{"formula": "α-quartz SiO2", "sg": "P3_221, trigonal", "case": "C substitutional on O paired with Cu in an interstitial position, charge 0, spin 1/2, about C1 symmetry, nucleus: O with 2 Si at 1.61 Å, 3.36 Å from the atom with the most spin", "xc": "r2SCAN on HSE06 geometries", "remark": "in a test radical the isotropic part was over 25% off the all-electron value", "isotropic ¹⁷O hyperfine coupling a [MHz]": -4.74, "axial ¹⁷O hyperfine coupling b (A∥ = a + 2b) [MHz]": -1.07}